{"formula": "FeRu3", "sg": "I4/mmm, tetragonal", "xc": "TM", "remark": "not the ground state", "magnetic moment [μB/atom]": 0.38}
{"formula": "Co2MnZn3", "sg": "Cmmm, orthorhombic", "case": "biaxially strained by +1% in the (001) plane, cell otherwise fixed", "xc": "DFT-PBEsol", "magnetic moment [μB/atom]": 0.89}
{"formula": "O8RbS2V", "sg": "C2/m, monoclinic", "xc": "DFT-PBEsol", "magnetic moment [μB/atom]": 0.17}
{"formula": "Co2NiPd", "sg": "P4/nmm, tetragonal", "case": "in the Co2PtPd lattice", "xc": "HISS", "magnetic moment [μB/atom]": 1.34}
{"formula": "AlLa2O6Ru", "sg": "R-3, rhombohedral", "xc": "DFT-PBEsol", "magnetic moment [μB/atom]": 0.10}
{"formula": "CdCrO10Si4", "sg": "P4/ncc, tetragonal", "xc": "vdW-DF-cx", "magnetic moment [μB/atom]": 0.25}
{"formula": "Au2Co2InSb", "sg": "P-6m2, hexagonal", "xc": "AM05", "magnetic moment [μB/atom]": 0.15}
{"formula": "CCr2N3Ti2", "sg": "Cmm2, orthorhombic", "case": "uniaxially strained by +0.5% along [001]", "xc": "DFT-PBEsol", "magnetic moment [μB/atom]": 0.00}
{"formula": "Fe3PtO", "sg": "Pm-3m", "case": "spins parallel", "xc": "DFT (LDA)", "magnetic moment [μB/atom]": 1.55}
{"formula": "Fe7Pd", "sg": "I4/mmm, tetragonal", "xc": "optB86b-vdW", "magnetic moment [μB/atom]": 2.34}
{"formula": "La3FeO6", "sg": "Cmc21", "xc": "DFT-HSE06", "magnetic moment [μB/atom]": 0.50}
{"formula": "Co4Ir3Pt", "sg": "P4mm, tetragonal", "xc": "DFT-r2SCAN", "magnetic moment [μB/atom]": 1.24}
{"formula": "SSeV", "sg": "Cm, monoclinic", "xc": "r2SCAN+D3(BJ)", "magnetic moment [μB/atom]": 0.33}
{"formula": "Fe6SSeTe", "sg": "Cm, monoclinic", "xc": "DFT-PBEsol", "magnetic moment [μB/atom]": 1.04}
{"formula": "MgNi2O6Ta", "sg": "R3, rhombohedral", "xc": "r2SCAN-L", "magnetic moment [μB/atom]": 0.30}
{"formula": "MnCo7", "sg": "P4/mmm", "xc": "DFT-PBEsol", "magnetic moment [μB/atom]": 1.21}
{"formula": "CoMgO2", "sg": "Pmmm, orthorhombic", "xc": "DFT-r2SCAN", "magnetic moment [μB/atom]": 0.00}
{"formula": "FeO2Pd", "sg": "R-3m, rhombohedral", "xc": "DFT-r2SCAN", "remark": "doubtful: the cell may not be fully relaxed", "magnetic moment [μB/atom]": 1.11}
{"formula": "Mn3FeAl4", "sg": "P4/mmm", "xc": "DFT (LDA)", "magnetic moment [μB/atom]": 0.72}
{"formula": "CuMo2O8Zn", "sg": "P-1, triclinic", "case": "at a pressure of 16 GPa", "xc": "PBEsol+SOC", "magnetic moment [μB/atom]": 0.08}
{"formula": "Mn2NiSn3", "sg": "Cmmm, orthorhombic", "xc": "BEEF-vdW", "magnetic moment [μB/atom]": 0.80}
{"formula": "MoS6SnV", "sg": "P3m1, trigonal", "xc": "rev-vdW-DF2", "magnetic moment [μB/atom]": 0.12}
{"formula": "CsFeI2Br", "sg": "C2/m", "case": "spins 120° spiral", "xc": "DFT-PBEsol", "magnetic moment [μB/atom]": 0.00}
{"formula": "Mg3MnNi2", "sg": "P4/mmm, tetragonal", "xc": "PBEsol+SOC", "remark": "not the ground state", "magnetic moment [μB/atom]": 0.00}